At the GGA-PBEsol level, an interstitial C atom in theta-Al2O3 (in the lowest form on its migration path) (remark: not checked against measurements) shows a charge-state -2 relaxation volume, Fermi level pinned to the valence band edge of 15.0 Å3 and a trace of the relaxation volume tensor for q = -2, EF at the CBM of 0.6 Å3.
At the r²SCAN level, Hf-site Sc paired with Hf-site Ta in ordered Hf0.5Zr0.5O2 [Pc, #7] (an ordered alloy, in its lowest form at each charge) (remark: not checked against measurements) shows a V_rel (q = 0) of -2.9 Å3, a slope of the defect formation energy versus biaxial strain in the (001) plane (tensile positive) for charge state 0 of 55 meV/% and a dE_f/dε (uniaxial stress ∥ [100], tensile ε > 0, q = 0) of 12 meV/%.
At the DD-r2SCAN level, B on Si's site next to C on Si's site in 3C-SiC [F-43m] (in its lowest form at each charge) (remark: not checked against measurements) shows a charge-state +1 relaxation volume, Fermi level pinned to the valence band edge of -12.4 Å3, a trace of the relaxation volume tensor for q = +1, EF at the CBM of -12.7 Å3, a lower bound over defect orientations of the formation energy change per unit tensile biaxial strain in the (001) plane, charge +1, Fermi level at VBM of 232 meV/%, an upper bound over defect orientations of the formation energy change per unit tensile biaxial strain in the (001) plane, charge +1, Fermi level at VBM of 271 meV/%, a lowest slope of formation energy vs. tensile strain among defect orientations, uniaxial stress along [110], charge +1, Fermi level at the valence band maximum of 67 meV/% and a strain coefficient of the formation energy (tension positive) for uniaxial loading along [110] with free lateral relaxation, most positive over orientations, charge +1, Fermi level at EV of 178 meV/%.